Computed values

crystal; space group; case; functional; remark; result
Br4FeRb2; No. 139; -; DFT (PBEsol); not the ground state; magnetic moment 0.57 μB/atom
AsAuKNa; No. 40; -; DFT (r2SCAN); -; electron effective mass m* 0.34 m_0
LuSSb; No. 139; -; DFT (PBEsol); -; bulk modulus B0 82 GPa
Be2CdS2Se; No. 44; uniaxial [100] strain of +0.8%; DD-r2SCANH; -; computed band gap Eg 3.29 eV